The 197Au Mössbauer spectrum of CaLaPdAu [Amm2] was studied in r²SCAN, where its Au quadrupole splitting equals -1.03 mm/s, its V_zz at the Au nucleus equals -9.72 ×10²¹ V/m² and its asymmetry parameter η of the Au EFG tensor equals 0.03.
The Mössbauer hyperfine parameters of 197Au in orthorhombic AgAu₂Ca₃ [#65] was studied in r²SCAN, where its Au quadrupole splitting equals -0.16 mm/s, its V_zz at the Au nucleus equals -1.52 ×10²¹ V/m² and its asymmetry parameter η of the Au EFG tensor equals 0.33.
Within r²SCAN, the Mössbauer hyperfine parameters of 197Au in trigonal Au₂C₃N₃Sc₈ [#164] is found to have an Au quadrupole splitting of 1.81 mm/s, a V_zz at the Au nucleus of 17.0 ×10²¹ V/m² and an asymmetry parameter η of the Au EFG tensor of 0.00.
Within r²SCAN, the Mössbauer hyperfine parameters of 197Au in orthorhombic AuGa₄IrSc₂ [#38] is found to have an Au quadrupole splitting of 1.80 mm/s, a V_zz at the Au nucleus of 16.6 ×10²¹ V/m² and an asymmetry parameter η of the Au EFG tensor of 0.38.
Within r²SCAN, the 193Ir Mössbauer spectrum of V3Ir2Ga3 [P-62m] is found to have an Ir quadrupole splitting of -1.75 mm/s, a V_zz at the Ir nucleus of -11.3 ×10²¹ V/m² and an asymmetry parameter η of the Ir EFG tensor of 0.00.
The Mössbauer hyperfine parameters of 197Au in hexagonal Au₃Ba₂Ga₆ [#189] was studied in r²SCAN, where its Au quadrupole splitting equals -0.41 mm/s, its V_zz at the Au nucleus equals -3.62 ×10²¹ V/m² and its asymmetry parameter η of the Au EFG tensor equals 0.62.
The 197Au Mössbauer spectrum of Y3AgAu [Cmcm] was studied in r²SCAN, where its Au quadrupole splitting equals -0.24 mm/s, its V_zz at the Au nucleus equals -2.19 ×10²¹ V/m² and its asymmetry parameter η of the Au EFG tensor equals 0.33.
Within r²SCAN, the Mössbauer hyperfine parameters of 197Au in tetragonal AuHfNSc₂ [#123] is found to have an Au quadrupole splitting of 0.18 mm/s, a V_zz at the Au nucleus of 1.70 ×10²¹ V/m² and an asymmetry parameter η of the Au EFG tensor of 0.00.
The Mössbauer hyperfine parameters of 193Ir in orthorhombic Al₅Ir₂ [#66] was studied in r²SCAN, where its Ir quadrupole splitting equals -1.62 mm/s, its V_zz at the Ir nucleus equals -9.58 ×10²¹ V/m² and its asymmetry parameter η of the Ir EFG tensor equals 0.77.
Within r2SCAN+rVV10, the Mössbauer hyperfine parameters of 197Au in tetragonal AuBi₂Ca [#139] is found to have an Au quadrupole splitting of -0.24 mm/s, a V_zz at the Au nucleus of -2.30 ×10²¹ V/m² and an asymmetry parameter η of the Au EFG tensor of 0.00.
Within r²SCAN, the Mössbauer hyperfine parameters of 197Au in tetragonal Au₂LaSr [#123] is found to have an Au quadrupole splitting of -0.52 mm/s, a V_zz at the Au nucleus of -4.88 ×10²¹ V/m² and an asymmetry parameter η of the Au EFG tensor of 0.00.
The Mössbauer hyperfine parameters of 193Ir in rhombohedral Ir₃MnY₂ [#166] was studied in r²SCAN, where its Ir quadrupole splitting equals -3.83 mm/s, its V_zz at the Ir nucleus equals -22.0 ×10²¹ V/m² and its asymmetry parameter η of the Ir EFG tensor equals 0.90.
The Mössbauer hyperfine parameters of 197Au in monoclinic AuCd₃Li₈ [#8] was studied in r²SCAN, where its Au quadrupole splitting equals 0.89 mm/s, its V_zz at the Au nucleus equals 7.99 ×10²¹ V/m² and its asymmetry parameter η of the Au EFG tensor equals 0.56.
The Mössbauer hyperfine parameters of 197Au in tetragonal AcAu₂In₂ [#139] was studied in r²SCAN, where its Au quadrupole splitting equals -1.30 mm/s, its V_zz at the Au nucleus equals -12.2 ×10²¹ V/m² and its asymmetry parameter η of the Au EFG tensor equals 0.00.
The 197Au Mössbauer spectrum of La5PtAu2 [Pbam] was studied in r²SCAN, where its Au quadrupole splitting equals 1.40 mm/s, its V_zz at the Au nucleus equals 12.6 ×10²¹ V/m² and its asymmetry parameter η of the Au EFG tensor equals 0.52.
Within r2SCAN+rVV10, the Mössbauer hyperfine parameters of 197Au in tetragonal C₆H₁₀AuCl [#76] is found to have an Au quadrupole splitting of -5.46 mm/s, a V_zz at the Au nucleus of -46.8 ×10²¹ V/m² and an asymmetry parameter η of the Au EFG tensor of 0.79.
The 193Ir Mössbauer spectrum of La8Ir3Au3N [R-3m] was studied in r²SCAN, where its Ir quadrupole splitting equals 0.80 mm/s, its V_zz at the Ir nucleus equals 5.08 ×10²¹ V/m² and its asymmetry parameter η of the Ir EFG tensor equals 0.35.
The 193Ir Mössbauer spectrum of RhIrCu [P63mc] was studied in r²SCAN, where its Ir quadrupole splitting equals 1.01 mm/s, its V_zz at the Ir nucleus equals 6.55 ×10²¹ V/m² and its asymmetry parameter η of the Ir EFG tensor equals 0.00.
Within r²SCAN, the Mössbauer hyperfine parameters of 197Au in tetragonal AuMn₇N₂ [#123] is found to have an Au quadrupole splitting of -0.01 mm/s, a V_zz at the Au nucleus of -0.088 ×10²¹ V/m² and an asymmetry parameter η of the Au EFG tensor of 0.00.
Within r²SCAN, the Mössbauer hyperfine parameters of 197Au in orthorhombic AuCa [#62] is found to have an Au quadrupole splitting of 1.49 mm/s, a V_zz at the Au nucleus of 13.2 ×10²¹ V/m² and an asymmetry parameter η of the Au EFG tensor of 0.63.
Within r²SCAN, the Mössbauer hyperfine parameters of 193Ir in monoclinic Ba₂IrO₆Pb [#12] is found to have an Ir quadrupole splitting of 0.33 mm/s, a V_zz at the Ir nucleus of 1.99 ×10²¹ V/m² and an asymmetry parameter η of the Ir EFG tensor of 0.62.
Within r²SCAN, the Mössbauer hyperfine parameters of 193Ir in orthorhombic Ir₂S₂Sc₇ [#44] is found to have an Ir quadrupole splitting of -6.43 mm/s, a V_zz at the Ir nucleus of -37.8 ×10²¹ V/m² and an asymmetry parameter η of the Ir EFG tensor of 0.81.
The Mössbauer hyperfine parameters of 197Au in orthorhombic AgAuLaSr [#38] was studied in r²SCAN, where its Au quadrupole splitting equals 2.02 mm/s, its V_zz at the Au nucleus equals 16.8 ×10²¹ V/m² and its asymmetry parameter η of the Au EFG tensor equals 0.93.
Within r²SCAN, the Mössbauer hyperfine parameters of 193Ir in orthorhombic IrSc₆Zn₅ [#65] is found to have an Ir quadrupole splitting of 0.33 mm/s, a V_zz at the Ir nucleus of 1.94 ×10²¹ V/m² and an asymmetry parameter η of the Ir EFG tensor of 0.84.